initially bare Ge(100), with buckled dimers (p(2×2)), after adsorbing 0.8 HF per nm², reaction HF(g) → HF(surface, split or whole), 1.28 nm² cell by HSE06//r²SCAN+rVV10 (remark: r2SCAN+rVV10 missed its lab check on metals) → mean reaction energy (from zero up to this coverage) -1.44 eV
rearranged form of amorphous Al2O3 with F, after replacing 5.4 O per nm² by 2 F each, reaction O(surface) + 2 HF(g) → 2 F(surface) + H2O(g), 1.11 nm² cell by RPBE//r²SCAN+rVV10 (remark: not checked against measurements; a rebuilt layer, which a real surface needn't reach; one patch of a glass that a learned potential made) → mean reaction energy (from zero up to this coverage) -0.93 eV, mean reaction energy (from 3.6 per nm² up to this coverage) -0.43 eV
hydroxylated (111) surface of bixbyite Y2O3 with 3.1 bridging OH groups per nm², following adsorption of 1.0 HF per nm², reaction HF(g) → HF(surface, split or whole), periodic surface cell, 1.94 nm² in area by r²SCAN+rVV10 (remark: not checked against measurements) → mean reaction energy (from zero up to this coverage) -2.42 eV, mean reaction energy (from 0.5 per nm² up to this coverage) -2.40 eV
hydroxylated (0001) face of hexagonal-phase La2O3 in a rearranged configuration with OH, after adsorbing 3.3 molecules of HCl per square nanometer, reaction HCl(g) → HCl(surface, split or whole), periodic surface cell, 1.20 nm² in area by r²SCAN+rVV10 (remark: not checked against measurements; a rebuilt layer, which a real surface needn't reach) → mean reaction energy (from zero up to this coverage) -2.19 eV, mean reaction energy (from 1.7 per nm² up to this coverage) -2.01 eV
initially bare Cu(110), after adsorbing 2.8 O per nm², reaction O(g) → O(surface), 0.72 nm² cell by RPBE//r²SCAN+rVV10 (remark: r2SCAN+rVV10 missed its lab check; a rebuilt layer, which a real surface needn't reach) → mean reaction energy (from zero up to this coverage) -4.31 eV
GaAs (110) surface, bare before adsorption, with 3.0 × 10¹⁴ Cl atoms/cm² adsorbed, reaction Cl(g) → Cl(surface), periodic surface cell, 1.35 nm² in area by HSE06//r²SCAN+rVV10 (remark: r2SCAN+rVV10 missed its lab check on metals; a rebuilt layer, which a real surface needn't reach) → mean reaction energy (from zero up to this coverage) -2.91 eV
clean Mo(110) surface after uptake of 10.7 Cl atoms/nm², reaction 1/2 Cl2(g) → Cl(surface), periodic surface cell, 0.84 nm² in area by r²SCAN+rVV10 (remark: this method missed its lab check) → mean reaction energy (from zero up to this coverage) -2.72 eV, mean reaction energy (from 7.2 per nm² up to this coverage) -1.89 eV
hydroxylated bixbyite In2O3 (111) slab, 3.4 bridging OH per nm², 3.4 OH per nm² replaced by Cl, reaction OH(surface) + 1/2 Cl2(g) → Cl(surface) + 1/2 O2(g) + 1/2 H2(g), periodic surface cell, 1.78 nm² in area by HSE06//r²SCAN+rVV10 (remark: not checked against measurements) → mean reaction energy (from zero up to this coverage) 0.91 eV
rearranged configuration of F-bearing a-HfO2 after F-for-O substitution (3.3 O nm⁻², 2 F per O), reaction O(surface) + 2 HF(g) → 2 F(surface) + H2O(g), periodic surface cell, 1.20 nm² in area by rev-vdW-DF2//r²SCAN+rVV10 (remark: not checked against measurements; a rebuilt layer, which a real surface needn't reach; one patch of a glass that a learned potential made; the slab may be too thin) → mean reaction energy (from zero up to this coverage) -1.46 eV, mean reaction energy (from 2.5 per nm² up to this coverage) -1.40 eV
initially bare NiAl(110), after adsorbing 4.3 F per nm², reaction 1/2 F2(g) → F(surface), 0.92 nm² cell by r²SCAN+rVV10 (remark: this method missed its lab check; a rebuilt layer, which a real surface needn't reach) → mean reaction energy (from zero up to this coverage) -4.13 eV, mean reaction energy (from 1.1 per nm² up to this coverage) -4.24 eV
bare 2×2-reconstructed Si(111) containing adatoms and rest atoms, following hydrogen adsorption to 10.4 × 10¹⁴ cm⁻², reaction 1/2 H2(g) → H(surface), periodic surface cell, 1.53 nm² in area by RPBE//r²SCAN+rVV10 (remark: r2SCAN+rVV10 missed its lab check on metals; a rebuilt layer, which a real surface needn't reach) → mean reaction energy (from zero up to this coverage) -0.64 eV, mean reaction energy (from 7.8 per nm² up to this coverage) -0.27 eV
clean Ir(111) surface after uptake of 15.7 Br atoms/nm², reaction Br(g) → Br(surface), periodic surface cell, 0.76 nm² in area by r²SCAN+rVV10 (remark: this method missed its lab check; a rebuilt layer, which a real surface needn't reach) → mean reaction energy (from zero up to this coverage) -2.26 eV
hydroxylated anatase TiO2 (001) slab, 4.7 terminal OH per nm², 1.6 OH per nm² replaced by Br, reaction OH(surface) + 1/2 Br2(g) → Br(surface) + 1/2 O2(g) + 1/2 H2(g), periodic surface cell, 1.28 nm² in area by RPBE//r²SCAN+rVV10 (remark: not checked against measurements; a rebuilt layer, which a real surface needn't reach) → mean reaction energy (from zero up to this coverage) 1.87 eV
RuAl (110) surface, bare before adsorption, with 16.0 × 10¹⁴ Cl atoms/cm² adsorbed, reaction 1/2 Cl2(g) → Cl(surface), periodic surface cell, 1.00 nm² in area by r²SCAN+rVV10 (remark: this method missed its lab check; a rebuilt layer, which a real surface needn't reach; r2SCAN+rVV10's magnetism here may be an artefact) → mean reaction energy (from zero up to this coverage) -1.93 eV, mean reaction energy (from 12.0 per nm² up to this coverage) -1.28 eV
initially bare Al(100), after adsorbing 18.9 F per nm², reaction 1/2 F2(g) → F(surface), 1.27 nm² cell by r²SCAN+rVV10 (remark: this method missed its lab check; a rebuilt layer, which a real surface needn't reach) → mean reaction energy (from zero up to this coverage) -4.91 eV, mean reaction energy (from 12.6 per nm² up to this coverage) -4.96 eV
initially bare CoSi2(111), ending in a Si-Co-Si trilayer, after adsorbing 24.6 F per nm², reaction HF(g) → F(surface) + 1/2 H2(g), 1.10 nm² cell by RPBE//r²SCAN+rVV10 (remark: not checked against measurements; a rebuilt layer, which a real surface needn't reach) → mean reaction energy (from zero up to this coverage) -0.79 eV